Calculated properties

## ScIn2GaN4 [Cmmm]
PBE results
computed band gap: 0.5 eV

## rhombohedral GaAlAsSb [R3m], +3% biaxial strain in the (0001) plane
HSE06@PBE results
computed band gap: 0.8 eV

## trigonal Ge11C [P3m1], +1.6% biaxial strain in the (0001) plane, other dimensions held
SCAN results
computed band gap: 0.0 eV

## Ta3NbO10 [Amm2], at 1.5 GPa
rev-vdW-DF2 results
computed band gap: 2.9 eV

## In3PSb2 [I-4m2], +1% biaxial strain in the (001) plane
PBEsol results
computed band gap: 0.0 eV

## tetragonal La2ScTiO6 [P4/mmm], at 8 GPa
RPBE results
computed band gap: 0.0 eV

## orthorhombic Ca3Ga8 [Immm]
PBE+D3 results
computed band gap: 0.0 eV

## trigonal ZrMoS3Te [P3m1]
rev-vdW-DF2 results
computed band gap: 0.0 eV